DFT results

[r²SCAN] BaZnGeSe4 [Ama2]: ΔHf = -1.12 eV/atom
[r2SCAN, with independent particles] nickel zinc germanide Ni2Zn3Ge [Fd-3m, No. 227]: extinction coefficient k of the film at 248 nm = 2.63, real part of the film's complex refractive index at 248 nm = 1.70
[r²SCAN] Mg3Sn [P63/mmc]: ΔHf = -0.11 eV/atom
[Boltzmann equation in r2SCAN] orthorhombic zinc silicon nitride: off-diagonal share of the lattice thermal conductivity at 300 K from r2SCAN Boltzmann transport = 0.41 %, ratio of the largest to the smallest principal lattice thermal conductivity at 300 K calculated with r2SCAN = 1.19, lowest directional κL at 300 K (r2SCAN) = 50.73 W/m·K, mean relative phonon linewidth at 300 K (r2SCAN) = 0.8 %, average κL at 300 K (BTE, r2SCAN) = 54.38 W/m·K
[r2SCAN+rVV10] lead lanthanum telluride PbLa2Te4 [C2/m, No. 12], (40-1)-oriented surface: surface energy σ = 0.37 J m-2
[r²SCAN] SrZn2O3 [Cmc21], temperature: 300, grain: 20: c-axis κ_lat at 300 K from first-principles Boltzmann transport (r²SCAN) = 5.32 W/m·K
[r2SCAN+rVV10] intermetallic SrPtIn [Pnma, No. 62]: net spin moment = 0.00 Bohr magnetons per atom
[Boltzmann equation in r2SCAN] Mg2InPN4 [Pmn21]: off-diagonal share of the lattice thermal conductivity at 300 K from r2SCAN Boltzmann transport = 0.60 %, ratio of maximum to minimum directional lattice thermal conductivity at 300 K from the Boltzmann transport equation with the r2SCAN functional = 1.32, lowest principal lattice thermal conductivity at 300 K from the phonon Boltzmann equation with r2SCAN force constants = 25.17 W/m·K, average phonon linewidth-to-frequency ratio at 300 K from the Boltzmann transport equation with r2SCAN = 0.57 %, average κL at 300 K (BTE, r2SCAN) = 30.15 W/m·K, r2SCAN orientationally averaged lattice thermal conductivity κ_lat for 20 nm grains at 300 K = 4.99 W/m·K
[r2SCAN+rVV10] barium bismuth oxide Ba3BiO [Pm-3m, No. 221]: D_calc = 6.68 g/cm^3
[r²SCAN] intermetallic SrMgAl [Imma, No. 74]: atomic volume = 27.0 Å^3/atom
[r²SCAN] Hf6CN2 [P-31m], (2-1-11) surface: WF = 3.87 eV
[r2SCAN+rVV10] scandium titanium antimonide ScTiSb [P4/nmm, No. 129]: bulk modulus B = 98 GPa